First-principles data

compound & symmetry & functional & result \\
\hline
LiAg & I41/amd & WC & bulk resistivity × MFP, c direction 8.287 10⁻¹⁶ Ω m² \\
intermetallic Ti5Al & P-62m, no. 189 & PBE & bulk resistivity × MFP, c direction 15.28 10⁻¹⁶ Ω m² \\
intermetallic RuPt & P4/mmm, no. 123 & SCAN & bulk resistivity × MFP, c direction 3.498 10⁻¹⁶ Ω m²; ΔH_mix from the Fm-3m end members Pt and Ru -39.87 meV atom⁻¹ \\
IrPt & P4/mmm & PBEsol & bulk resistivity × MFP, c direction 3.546 10⁻¹⁶ Ω m²; ΔH_mix from the Fm-3m end members Pt and Ir 109.1 meV atom⁻¹ \\
ZrAl & P4/mmm & PBE & bulk resistivity × MFP, c direction 13.02 10⁻¹⁶ Ω m² \\